{"compound": "KLi3O2", "space_group": "Pn-3m, no. 224", "method": "HSE06", "remark": "doubtful: the cell and its end members may not have kept one structure", "E_mix (ref. Li2O and K2O, both Fm-3m) [meV per atom]": 480.6}